We ran r²SCAN+U on LiMnOF (P3m1) and found that its magnetization allowing for noncollinear spins is 0.00 T and its net magnetisation per magnetic atom with non-collinear spins allowed is 0.00 μB.

We ran r²SCAN+U on ZnMn3O4 (P-43m) and found that its magnetization allowing for noncollinear spins is 0.00 T and its net magnetisation per magnetic atom with non-collinear spins allowed is 0.00 μB.

When FeSc4Al3O12 (P-6m2) is calculated with r²SCAN+U, the magnetization allowing for noncollinear spins is 0.00 T and the net magnetisation per magnetic atom with non-collinear spins allowed is 0.00 μB.

We ran LDA on YMnAsN (Pmmn) and found that its magnetization allowing for noncollinear spins is 0.00 T and its ΔE = E(FM) − E(lowest order, noncollinear included) is 162 meV per magnetic atom.

We ran r2SCAN on KY2FeS5 (P3m1) and found that its magnetization allowing for noncollinear spins is 0.00 T and its net magnetisation per magnetic atom with non-collinear spins allowed is 0.00 μB.

When CdCoS2 (P3m1) is calculated with r2SCAN, the magnetization allowing for noncollinear spins is 0.00 T and the net magnetisation per magnetic atom with non-collinear spins allowed is 0.00 μB.

When Sr2MnSiF2 (P63/mmc) is calculated with r2SCAN, the magnetization allowing for noncollinear spins is 0.00 T and the net magnetisation per magnetic atom with non-collinear spins allowed is 0.00 μB.

When Mn3WO6 (R3) is calculated with r²SCAN+U, the magnetization allowing for noncollinear spins is 0.00 T and the net magnetisation per magnetic atom with non-collinear spins allowed is 0.00 μB.

We ran r²SCAN+U on MgMnTc2O6 (R3) and found that its magnetization allowing for noncollinear spins is 0.17 T and its ΔE = E(FM) − E(lowest order, noncollinear included) is 137 meV per magnetic atom.

We ran r²SCAN+U on Na2MnScO3F (R3m) and found that its magnetization allowing for noncollinear spins is 0.00 T and its net magnetisation per magnetic atom with non-collinear spins allowed is 0.00 μB.

We ran r2SCAN on Mn2Ir2Al (I4/mmm) and found that its magnetization allowing for noncollinear spins is 0.00 T and its ΔE = E(FM) − E(lowest order, noncollinear included) is 351 meV per magnetic atom.

We ran r2SCAN on TlFeSe2 (P3m1) and found that its magnetization allowing for noncollinear spins is 0.00 T and its net magnetisation per magnetic atom with non-collinear spins allowed is 0.00 μB.

We ran r²SCAN+rVV10 on Ag2ReI6 (R-3) and found that its magnetization allowing for noncollinear spins is 0.00 T and its ΔE = E(FM) − E(lowest order, noncollinear included) is 39 meV per magnetic atom.

We ran r²SCAN+U on LiMnF3 (R3m) and found that its magnetization allowing for noncollinear spins is 0.00 T and its net magnetisation per magnetic atom with non-collinear spins allowed is 0.00 μB.

When LiMnInS3 (R3m) is calculated with r2SCAN, the magnetization allowing for noncollinear spins is 0.00 T and the net magnetisation per magnetic atom with non-collinear spins allowed is 0.00 μB.

When SrMn3O4 (I-42m) is calculated with r²SCAN+U, the magnetization allowing for noncollinear spins is 0.05 T and the ΔE = E(FM) − E(lowest order, noncollinear included) is 101 meV per magnetic atom.

We ran r²SCAN+U on LuMnFeO4 (R3m) and found that its magnetization allowing for noncollinear spins is 0.00 T and its net magnetisation per magnetic atom with non-collinear spins allowed is 0.00 μB.

When CdCo3S4 (P-43m) is calculated with r2SCAN, the magnetization allowing for noncollinear spins is 0.00 T and the net magnetisation per magnetic atom with non-collinear spins allowed is 0.00 μB.

We ran r2SCAN on CdFe2S4 (P-421m) and found that its magnetization allowing for noncollinear spins is 0.00 T and its net magnetisation per magnetic atom with non-collinear spins allowed is 0.00 μB.

We ran r2SCAN on K2CuIO6 (R3) and found that its magnetization allowing for noncollinear spins is 0.00 T and its ΔE = E(FM) − E(lowest order, noncollinear included) is 5 meV per magnetic atom.